Zn2SSe (space group I-42d), -0.5% biaxial strain in the (110) plane | r²SCAN | energy relative to the unstrained structure 0.444 meV atom⁻¹ | average in-plane stress (tensile positive) -0.679 GPa